[DFT (r2SCAN)] Ga4Bi3Sb (P-43m): bulk modulus = 45 GPa
[optPBE-vdW] Co3Al (No. 225): density of states within about 0.2 eV of the Fermi level = 1.202 states/eV per atom, mean Fermi velocity = 2.143 10⁵ m/s, spin polarisation near the Fermi level = -63.76 %, largest spin moment on one atom = 1.638 μB
[DFT-PBEsol] Ba4Mg2Sb3As (Cm): lowest optical phonon at the zone centre (negative if imaginary) = 46.21 cm⁻¹
[DFT (r2SCAN)] MgGa2HfO6 (No. 146), -2.4% uniaxial strain along [11-20]: lowest optical phonon at the zone centre (negative if imaginary) = 141.9 cm⁻¹, mean electronic relative permittivity = 3.924, long-wavelength refractive index (mean over directions) = 1.981
[MACE-MPA-0 (machine-learned potential)] Ag2NiSn (No. 123): bulk modulus = 88 GPa
[MS1] HfNb2Pt (No. 131) (remark: doubtful: it includes the strain energy of another functional's geometry): formation energy = -0.56 eV per atom
[hybrid DFT (HSE06)] NaZnSeH (No. 166), +1.5% biaxial strain in the (11-20) plane: calculated smallest direct gap = 3.271 eV
[DFT (r2SCAN)] ZnGa2SiAs3P (Cm): volume = 21.4 Å³ per atom
[WC] TiCrRu6 (No. 123): density of states within about 0.4 eV of the Fermi level = 1.111 states/eV per atom
[DFT (r2SCAN)] LaTeF (R-3m): volume = 28.7 Å³ per atom
[DFT (r2SCAN)] La4C4S3O (No. 8): density = 4.544 g/cm³, mean distance to the nearest neighbour = 2.166 Å, lattice constant a = 17.43 Å, lattice constant b = 4.201 Å, lattice constant c = 7.881 Å, β of the conventional cell = 114.9 °
[HSEsol] Pb3ZnSe3Te (No. 160), on the lattice of Pb3CdSe3Te: calculated smallest direct gap = 0.860 eV
[DFT-PBEsol] BeZn2STe2 (No. 186), +3% biaxial strain in the (11-20) plane, other dimensions held (remark: without LO-TO splitting): highest zone-center phonon frequency = 541 cm⁻¹
[MS0] InGa3P3As (No. 160), -1% biaxial strain in the (0001) plane: mean in-plane stress, positive in tension = -1.759 GPa
[SevenNet-l3i5+D3(BJ) (machine-learned potential)] xenon (No. 223) (remark: without LO-TO splitting): highest zone-center phonon frequency = 74 cm⁻¹
[DFT-PBEsol] Ti2W (No. 12) (remark: without LO-TO splitting): highest zone-center phonon frequency = 254 cm⁻¹